DFT results

HSE06+D3(BJ) predicts that an O dangling bond (backed by three Hf) with added H near the interface of amorphous HfO2 on monolayer WS2 (z = 1.9 Å into amorphous HfO₂, with z = 0 at interface 1) (remark: one site in one model; a lower structure may be missing; not checked against measurements) has a passivation reaction energy (negative if exothermic) exchanging atoms with H₂ molecules at a Fermi level at mid-gap of monolayer WS₂ of -1.31 eV.
DFT (r2SCAN) gives a •N≡Ga2Al dangling bond with an added H, near the interface of Si₃N₄ on polar-face Al₀.₂₅Ga₀.₇₅N (depth 1.0 Å in the Al₀.₂₅Ga₀.₇₅N, N-polar (0001̄) face against Si₃N₄, interface 2) (remark: one site in one model; the defect moves or rebonds away from this site; a lower structure may be missing; not checked against measurements) a passivation reaction energy E_r (products minus reactants) using H₂ molecules as the reference, with the Fermi level halfway between the Al₀.₂₅Ga₀.₇₅N band edges of -0.95 eV.